Simulation summary

Q: What does PBE give for LaPdFeGe2 (F222, no. 22)?
A: The net magnetic moment μ is 0.0 μB/atom.

Q: What does r2SCAN give for Li4GeCO6 (C2, no. 5)?
A: The distance from oxygen to the closest atom in its first coordination shell is 1.274 Å and the maximum first-shell bond length around oxygen is 1.955 Å.